With DFT-r2SCAN, we obtain for an O atom (bonded to 2 Ga and 1 Zn; 2.94 Å from the defect) at an O vacancy holding one H (charge +1; as H on metal; the missing O was bonded to 2 Ga and 1 Zn; nearest metals Ga at 1.9 Å, Zn at 2.7 Å, Ga at 3.1 Å, Zn at 3.2 Å and Ga at 3.3 Å) in amorphous InGaZnO4 of low density (5.24 g/cm³) (remark: such values missed their lab check; a learned potential made the glass) a NQCC C_Q for ¹⁷O of 5.59 MHz and an asymmetry parameter of the nuclear quadrupole interaction of 0.44. With LAK on r2SCAN geometries, we obtain for an O atom (bonded to 1 In and 2 Ga; 3.59 Å from the defect) at interstitial H (charge -1; as H on metal; nearest metals Zn at 1.7 Å, Ga at 1.7 Å, Zn at 2.9 Å, Zn at 3.0 Å and In at 3.3 Å) in amorphous In-Ga-Zn oxide (In:Ga:Zn = 1:1:2) (remark: such values missed their lab check; a learned potential made the glass; usually not the lowest form at this charge; includes a lasting rearrangement of the glass; the sign means little, as η is near 1) a NQCC C_Q for ¹⁷O of 3.68 MHz. Calculations on an O atom (bonded to 3 Ga; 2.71 Å from the defect) at interstitial H (charge -1; as a hydroxyl; nearest metals Zn at 2.5 Å, Zn at 2.6 Å, Zn at 2.7 Å, Ga at 2.8 Å and Ga at 2.8 Å) in amorphous indium gallium zinc oxide with an atomic ratio of In:Ga:Zn = 1:3:6 with LAK on r2SCAN geometries (remark: such values missed their lab check; a learned potential made the glass; metals trap two of the electrons, and in HSE06 such forms are almost never as stable as charge +1) yield a NQCC C_Q for ¹⁷O of 5.50 MHz. With LAK on r2SCAN geometries, we obtain for an O atom (bonded to 2 In and 1 Ga; 3.07 Å from the defect) at interstitial H (charge +1; as a hydroxyl; nearest metals Zn at 2.3 Å, Ga at 2.4 Å, Zn at 2.9 Å, Zn at 3.0 Å and In at 3.0 Å) in amorphous indium gallium zinc oxide with an atomic ratio of In:Ga:Zn = 2:1:1 (remark: such values missed their lab check; a learned potential made the glass; the structure isn't a minimum in HSE06) a NQCC C_Q for ¹⁷O of 5.26 MHz.